| crystal | space group | case | theory | remark | electron effective mass [m_e] |
|---|---|---|---|---|---|
| Ag2ZnSiSTe3 | Cm, No. 8 | - | DFT-r2SCAN | - | 0.13 |
| ordered W0.5Mo0.5O3 | - | 2D sheet, biaxial strain ε∥ = +1.6% | DFT-PBEsol | - | 0.60 |
| InGa2Al3P6 | P3m1, No. 156 | - | DFT-r2SCAN | doubtful | 0.35 |
| AsFCl2 | Cm, No. 8 | at 4 GPa | r2SCAN+D3(BJ) | doubtful: it relaxed to a cell whose proportions differ from the given one's by over 8% | 0.77 |